Formula	Space group	System	Method	Remark	Static dielectric constant κ
tetragonal CdAgNaGeSe4	I-4, no. 82	-	DFT (r2SCAN)	doubtful	10
monoclinic CdPb3Se4	C2/m, no. 12	-2.25% biaxial strain in the (010) plane	DFT-PBEsol	doubtful	83